adsorbed C atom on CO-precovered Rh(111), CO precoverage 4.0 × 10¹⁴ cm⁻², simulation cell of 1.01 nm² in the surface plane / rev-vdW-DF2 / shortest bond from adsorbate C to surface Rh 1.88 Å
MoN (#62), Co impurity, element-rich limits at μi = μi(pure element) or where a vacancy formation energy reaches zero, other compounds neglected / r2SCAN meta-GGA (remark: not checked against measurements; the perfect host can distort, which makes this less sure; this route is in doubt) / equilibrium activation energy of diffusion as an interstitial, from its most stable site (Mo-rich) 6.12 eV / equilibrium activation energy of diffusion as an interstitial, from its most stable site (N-rich) 7.15 eV
w-AlN:La with La at 33.3% of cation sites, (0001) film, biaxial strain ε = +2%, one quasi-random cation arrangement in an Al32La16N48 cell / r2SCAN meta-GGA (remark: the same calculation in r2SCAN+rVV10 missed its lab check) / optical permittivity perpendicular to c 5.96 / optical permittivity along c 5.90
amorphous InGaZnO4 cooled from the melt at 3 K/ps, Zn atom (bonded to 4 O; 3.59 Å from the defect) at interstitial H (charge -1; as H on metal; nearest metals Zn at 1.6 Å, Ga at 2.0 Å, Zn at 2.2 Å, Zn at 2.8 Å and Ga at 2.9 Å) / r2SCAN meta-GGA (remark: such values missed their lab check; a learned potential made the glass; usually not the lowest form at this charge) / quadrupole coupling C_Q of ⁶⁷Zn -17.7 MHz / field-gradient asymmetry η 0.82
amorphous SiO2 with 4.1 OH per nm², bis(ethylcyclopentadienyl)ruthenium adsorbed on a full inhibitor layer of tris(dimethylamino)(methyl)silane (bound by SiMe(NMe2)3 + H* → SiC5H15N2* + C2H7N; 1.4 per nm²), 1.45 nm² cell / r²SCAN+rVV10 (remark: not checked against measurements; one patch of a glass that a learned potential made; the slab has a lower form) / molecular adsorption energy (negative if bound) -0.90 eV
diffusion of the pair of substitutional Ge and a vacancy on Si sites along the Σ5 (310)[001] symmetric tilt grain boundary in diamond-cubic Si, defect charge state 0 / r2SCAN meta-GGA (remark: not checked against measurements) / migration barrier (along [1-30]) 2.34 eV
amorphous In2O3, In atom (bonded to 4 O at 2.05 to 2.12 Å), quenched structure 1, no defects / LAK on r²SCAN geometries (remark: such values missed their lab check, which had only other elements; a learned potential made the glass) / quadrupole coupling C_Q of ¹¹⁵In 185 MHz
Σ37 (743)[-111] symmetric tilt grain boundary in CsCl-type NiAl / r2SCAN meta-GGA (remark: a lower structure may exist; may depend on the cell's size) / shortest Al-Al distance 2.57 Å / shortest Al-Ni distance 2.33 Å / shortest Ni-Ni distance 2.49 Å